First-principles data

At the r2SCAN level, LaPdGe2 [Cmcm, no. 63] shows an intraband plasma frequency of 4.21 eV, a r.m.s. Fermi speed of 6.62 ×10⁵ m/s, a figure of merit ρ0λ of 19.0 ×10⁻¹⁶ Ω m², a minimum unscreened plasma frequency of 2.77 eV, an ωp,max of 4.87 eV and a product of resistivity and electron mean free path along the most favourable axis of 14.8 ×10⁻¹⁶ Ω m².
At the r2SCAN level, GdTa4O12 [Pm] shows a mean atoms-in-molecules (AIM) charge on Gd of 2.20 e, a mean atoms-in-molecules (AIM) charge on Ta of 3.07 e and a mean atoms-in-molecules (AIM) charge on O of -1.21 e.
At the r2SCAN level, FeCo3Ir4 [I4/mmm, no. 139] shows an average QTAIM atomic volume of Fe of 9.2 Å3, an average QTAIM atomic volume of Co of 9.6 Å3 and an average QTAIM atomic volume of Ir of 16.1 Å3.
According to r2SCAN, Y3Zn9Ga2 [Immm, no. 71] has a nearest-neighbour Zn–Zn distance of 2.50 angstrom, a nearest-neighbour Zn–Ga distance of 2.53 angstrom and a nearest-neighbour Y–Zn distance of 3.03 angstrom.
At the r2SCAN level, V3Mn [Pm-3n] shows an intraband plasma frequency of 3.45 eV, a r.m.s. Fermi speed of 2.23 ×10⁵ m/s, a figure of merit ρ0λ of 11.2 ×10⁻¹⁶ Ω m² and a transport spin polarisation of 30 %.
According to r²SCAN+rVV10, La6Si2PBr3 [C2/m] has an intraband plasma frequency of 3.31 eV, a r.m.s. Fermi speed of 5.21 ×10⁵ m/s, a figure of merit ρ0λ of 24.4 ×10⁻¹⁶ Ω m², a minimum unscreened plasma frequency of 2.39 eV, an ωp,max of 3.70 eV and a product of resistivity and electron mean free path along the most favourable axis of 20.0 ×10⁻¹⁶ Ω m².
According to r²SCAN + SOC, SrLuIO6 [P-31c] has a VB spin splitting of 0.00 meV, a spin-splitting coefficient αVB of 0.00 eV Å, an energy separation of the spin-split conduction bands of 0.00 meV and a spin-splitting parameter α of the conduction band of 0.00 eV Å.
According to r²SCAN shifted to the HSE06 gap, BaSb2B4O12 [C2/c, no. 15] has a refractive index (589 nm, 3° from c) of 1.68, a refractive index nb at 589 nm of 1.76 and a refractive index (589 nm, nearly ⊥ bc plane) of 1.77.
At the r2SCAN level, Ca2MgIn8 [P4/mmm, no. 123] shows a CIELAB lightness L* of 92, an a* of 0.00, a b* coordinate in CIELAB colour space of 1 and a CIE 1976 a,b chroma of 1.
At the r2SCAN level, Zr3Pt2 [P4/mbm, no. 127] shows a reflectivity at 450 nm of 49 %, a reflectivity at 550 nm of 57 %, a reflectivity at 633 nm of 62 % and a reflectivity at 650 nm of 62 %.
At the r²SCAN+rVV10 level, Bi3AlTe6 [Cmc21] shows a volume of 34.2 Å3/atom.
According to r²SCAN+rVV10, C16H12O3 [P21, no. 4] has a splitting of the top two valence bands of 0.03 eV.
At the r²SCAN+rVV10 level, AuHg3Br [R-3m, no. 166] shows a volume of 27.8 Å3/atom.
According to r²SCAN+rVV10, Sr3AgBi3 [C2/m] has a volume of 33.3 Å3/atom.
According to r2SCAN, Sc4Zn3Al [R-3m, no. 166] has a shear modulus μ of 51.1 GPa, an E-modulus of 127 GPa, a negative ratio of transverse to axial strain of 0.24, a calculated density of 4.47 g/cc, a bulk modulus of 81.9 GPa and an A^U of 1.7.
According to r²SCAN+rVV10, La3FeBi [P63/mmc, no. 194] has a La 5d partial density of states at the Fermi level per eV per La atom of 0.77, a La 4f partial density of states at the Fermi level per eV per La atom of 0.086, a Fe 3d partial density of states at the Fermi level per eV per Fe atom of 0.21, a Bi 6s partial density of states at the Fermi level per eV per Bi atom of 0.032 and a Bi 6p partial density of states at the Fermi level per eV per Bi atom of 0.23.